DFT results

Within optB88-vdW, β-WB [Cmcm] (+2.4% uniaxial strain along [010]) is found to have a near-Fermi-level density of states (DOS, window half-width ≈ 0.2 eV) of 0.418 states/eV per atom, an average Fermi velocity of 6.579 10⁵ m/s, a strain energy of 5.283 meV atom⁻¹ and a uniaxial tensile stress (negative in compression) of 6.478 GPa.

tetragonal TaRu2RhAl2 [P4mm, #99] was studied in revTPSS, where its near-Fermi-level density of states (DOS, window half-width ≈ 0.2 eV) equals 0.485 states/eV per atom.

cubic AgTeF6 [Fm-3m, #225] was studied in HSE06, where its near-Fermi-level density of states (DOS, window half-width ≈ 0.2 eV) equals 0.206 states/eV per atom, its Voigt–Reuss–Hill shear modulus equals 7.29 GPa, its Young's modulus (Voigt–Reuss–Hill average) equals 20.05 GPa, its C11 equals 55.84 GPa, its C12 equals 12.38 GPa and its C44 equals 2.75 GPa.

Within HSE06, orthorhombic LiAl3 [Cmmm, #65] is found to have a near-Fermi-level density of states (DOS, window half-width ≈ 0.2 eV) of 0.351 states/eV per atom and an average Fermi velocity of 10.73 10⁵ m/s.

tetragonal TiTa2Al2 [P4/mbm, #127] was studied in HSEsol+SOC, where its near-Fermi-level density of states (DOS, window half-width ≈ 0.2 eV) equals 0.424 states/eV per atom.

BaNi2P2 [I4/mmm] (+3.6% biaxial strain in the (001) plane, other dimensions held) was studied in HSE12 (remark: doubtful: it relaxed to a cell whose proportions differ from the given one's by over 8%), where its near-Fermi-level density of states (DOS, window half-width ≈ 0.2 eV) equals 0.445 states/eV per atom, its strain energy equals 28.85 meV atom⁻¹ and its mean in-plane stress σ∥ (positive = tensile) equals 5.848 GPa.

tetragonal LiVPd2 [P4/mmm, #123] was studied in HSE06, where its near-Fermi-level density of states (DOS, window half-width ≈ 0.2 eV) equals 0.615 states/eV per atom and its average Fermi velocity equals 4.783 10⁵ m/s.

rhombohedral AgSiAs [R3m, #160] (on the lattice of AgSiP) was studied in vdW-DF3-opt2, where its near-Fermi-level density of states (DOS, window half-width ≈ 0.2 eV) equals 0.035 states/eV per atom.